DFT results

* (110)-oriented NaCl-type indium antimonide surface: r2SCAN+rVV10 work function 4.48 eV; vs lab value: InSb (F-43m): work function 4.75 eV (single crystal, (110) face, n-type)
* (103)-oriented Co2YGe2 surface (space group I4/mmm, tetragonal), spin polarisation off: r²SCAN work function 4.27 eV
* La3Pt4Ga7 (space group C2/m), (20-1) surface: r2SCAN+rVV10 work function 3.89 eV
* Ti2GaGe3 (space group Amm2), (110) surface: r²SCAN work function 4.28 eV
* Ta2Nb3B6 (space group Cmmm), (131) surface: r²SCAN work function 4.28 eV
* Fe3Rh4Si (space group I4/mmm), (114) surface: r²SCAN work function 4.84 eV
* (100)-oriented Cd2KGe2 surface (space group I4/mmm, tetragonal): r²SCAN work function 3.59 eV
* (010)-oriented Sc2LiO3 surface (space group Cmmm, orthorhombic): r2SCAN+rVV10 work function 1.30 eV
* CdMo6Se8 (space group R-3), (11-20) surface: r²SCAN work function 5.26 eV
* (211)-oriented TaZr5Si4 surface (space group P4/m, tetragonal): r2SCAN+rVV10 work function 3.91 eV
* (11-1)-oriented Al2Mn2Sb surface (space group C2/m, monoclinic): r²SCAN work function 4.26 eV
* (11-2)-oriented HfSc5N4 surface (space group C2/m, monoclinic): GGA-PBEsol work function 2.74 eV
* (131)-oriented Ta2ScC3 surface (space group C2/m, monoclinic): r²SCAN work function 3.60 eV
* (40-1)-oriented Th2CI3 surface (space group C2/m, monoclinic): r2SCAN+D4 work function 3.61 eV
* ZrTi2 (space group P6/mmm), (21-31) surface: r2SCAN+rVV10 work function 3.52 eV
* (001)-oriented beta′-RuTa surface: r²SCAN work function 3.92 eV
* (100)-oriented AlGaMg surface (space group Pnma, orthorhombic): r²SCAN work function 3.52 eV
* rock-salt ScSe (space group Fm-3m), (001) surface: r²SCAN work function 3.11 eV
* ScNiB2 (space group Pnma), (013) surface, no spin: r²SCAN work function 4.09 eV
* Ca2GdO3 (space group Immm), (013) surface: r2SCAN+rVV10 work function 3.51 eV
* (011)-oriented Ni7Ta2 surface (space group C2/m, monoclinic), spin polarisation off: r²SCAN work function 4.40 eV
* (111)-oriented AgLa4Te3 surface (space group P2/c, monoclinic): r2SCAN+rVV10 work function 2.88 eV
* (107)-oriented Pd4Sr3Sb4 surface (space group Immm, orthorhombic): r²SCAN work function 3.85 eV
* (01-15)-oriented rhombohedral silver antimony telluride surface: GGA-PBEsol work function 4.32 eV
* (130)-oriented Co5Mg2B4 surface (space group Fmmm, orthorhombic): r²SCAN work function 3.96 eV
* (211)-oriented L12 PbPd3 surface: r²SCAN work function 4.39 eV
* (010)-oriented HfSbTe surface (space group Immm, orthorhombic): r2SCAN+rVV10 work function 4.76 eV
* Ti3CO (space group C2/c), (33-1) surface: r²SCAN work function 3.28 eV
* (112)-oriented Nb3Hf surface (space group Immm, orthorhombic): r²SCAN work function 4.45 eV
* Sc6Te2Se (space group Pnma), (100) surface: r2SCAN+rVV10 work function 3.77 eV
* (010)-oriented Zn2PtTi surface (space group Cmcm, orthorhombic): r²SCAN work function 4.31 eV
* (331)-oriented fluorite-type cobalt disilicide surface (space group Fm-3m, cubic), spin polarisation off: GGA-PBEsol work function 4.94 eV; vs lab value: CoSi2 (Fm-3m): work function 4.4 eV